Within DFT (r2SCAN), calcium metagermanate (CaGeO3) (C2/c) (600 K) is found to have a lattice thermal conductivity of 2.7 W/(m K), an isotopically pure lattice thermal conductivity of 2.7 W/(m K), a lattice thermal conductivity in 100 nm grains of 2.4 W/(m K), a lattice thermal diffusivity of 0.94 mm²/s, an isochoric heat capacity of 2.84 MJ/(m³ K) and a heat capacity weighted anharmonic linewidth percent of frequency of 4.2.
Within DFT (r2SCAN), La3NiAlS7 (P63) (300 K) is found to have a lattice thermal conductivity within one 100 nm grain (a) of 1.0 W/(m K), a lattice thermal conductivity within one 100 nm grain (b) of 1.0 W/(m K) and a lattice thermal conductivity within one 100 nm grain (c) of 1.6 W/(m K).
Fe3Co3Si2 (R3m) was studied in DFT (r2SCAN), where its mean phonon frequency (Fe) equals 250 cm-1, its mean phonon frequency (Co) equals 232 cm-1 and its mean phonon frequency (Si) equals 315 cm-1.
Within r2SCAN + SOC, p-type conduction in Zr2SeS3 (Pmn21) (remark: The undoped crystal's own electrons and holes change the coefficient by 10 μV/K or more up to 10¹⁸ per cm³ at 900 K, and the second set's often at heavier doping and lower temperature too. Those values hang on the gap, and on giving electrons and holes the same relaxation time. r2SCAN usually makes a gap too narrow. HSE06 gives these bands a gap of 1.45 eV) is found to have a highest power factor over relaxation time (300 K) of 11 ×10¹⁰ W/(m K² s), a highest power factor over relaxation time (600 K) of 29 ×10¹⁰ W/(m K² s) and a highest power factor over relaxation time (900 K) of 46 ×10¹⁰ W/(m K² s).
Within HSE06 + SOC, n-type carriers in YAgSeS (P21) is found to have a Seebeck coefficient at 900 K (doping 1e+18 per cm³) of -595 μV/K, a Seebeck coefficient at 900 K (doping 1e+19 per cm³) of -400 μV/K, a Seebeck coefficient at 900 K (doping 1e+20 per cm³) of -231 μV/K and a Seebeck coefficient at 900 K (doping 1e+21 per cm³) of -132 μV/K.
Electrons in Ag3AsS4 (Pmn21) was studied in HSE06 + SOC, where its Seebeck coefficient at 900 K (doping 1e+18 per cm³) equals -450 μV/K, its Seebeck coefficient at 900 K (doping 1e+19 per cm³) equals -258 μV/K and its Seebeck coefficient at 900 K (doping 1e+20 per cm³) equals -109 μV/K.
Mg14NiMnO16 (Pmmm) (300 K) was studied in r2SCAN+U, where its lattice thermal conductivity within one 100 nm grain (a) equals 14 W/(m K), its lattice thermal conductivity within one 100 nm grain (b) equals 13 W/(m K) and its lattice thermal conductivity within one 100 nm grain (c) equals 11 W/(m K).
Within DFT (r2SCAN), L21 Au2HfIn is found to have a phonon energy below which half of the resistivity at 77 K lies of 5.8 meV.